Computed values

We ran PBEsol on wolframite-type ScTaO4 (P2/c) and found that its V/N is 12 A^3/atom.